When O7 P2 Si1 in P6<sub>3</sub>/m is calculated with r2SCAN+rVV10, the shear modulus μ is 75 GPa and the Young's modulus is 178 GPa.